Computed values

r2SCAN predicts that the (010) facet of double perovskite NaLa<sub>2</sub>IrO<sub>6</sub> (O termination above O and La, from the bulk band edges) has an electron affinity χ of 4.10 eV.